Computed values

hexagonal HfCdRb2Se4 (space group P-6m2) / DFT-PBE / formation enthalpy -0.80 eV/atom
rhombohedral AlCo (space group R-3m), spins ferromagnetic / DFT-PBE / formation enthalpy -0.25 eV/atom [observed: AlCo (CsCl type, Pm-3m): formation enthalpy = -26.4 kcal/mol]
tetragonal Mn6SiSnC2 (space group P4/mmm) / DFT-PBEsol (remark: doubtful) / formation enthalpy -0.18 eV/atom
rhombohedral TiBaPCl (space group R3m) / DFT-PBEsol / formation enthalpy -1.18 eV/atom
monoclinic NiIr3Si4 (space group Pm) / SevenNet-0 (machine-learned potential) / formation enthalpy -0.68 eV/atom
AuAlS2 (space group P-3m1) / MACE-MPA-0 (machine-learned potential) / formation enthalpy -0.36 eV/atom
rhombohedral Be2CsBO3F2 (space group R32) / revPBE+D3(BJ) (remark: doubtful: it includes the strain energy of another functional's geometry) / formation enthalpy -2.76 eV/atom
HfMg (space group P-6m2) / DFT-PBE / formation enthalpy 0.15 eV/atom
trigonal Mo3LiSe6 (space group P-3m1) / DFT (LDA) (remark: doubtful: it includes the strain energy of another functional's geometry) / formation enthalpy -0.55 eV/atom
tetragonal Zn2Sn2Se3Te (space group P4/mmm) / DFT-r2SCAN / formation enthalpy -0.33 eV/atom
hexagonal ZnS / TPSS / formation enthalpy -0.77 eV/atom [observed: ZnS (zinc blende, F-43m): formation enthalpy = -203 kJ/mol (298 K)]
InAlO3 (space group Pm-3m) / DFT-r2SCAN (remark: doubtful: it includes the strain energy of another functional's geometry) / formation enthalpy -2.14 eV/atom
trigonal CdCu2GeO4 (space group P-3m1) / DFT-r2SCAN (remark: doubtful: it includes the strain energy of another functional's geometry) / formation enthalpy -0.77 eV/atom
trigonal TiWSe2Te2 (space group P3m1) / PBE+D3(BJ) / formation enthalpy -0.54 eV/atom
trigonal Y2AsTe2S (space group P-3m1) / SevenNet-0 (machine-learned potential) (remark: doubtful: it relaxed to a cell whose proportions differ from the given one's by over 8%) / formation enthalpy -1.14 eV/atom
trigonal Zn6SeTe5 (space group P3m1) / DFT (LDA) (remark: doubtful: it includes the strain energy of another functional's geometry) / formation enthalpy -0.41 eV/atom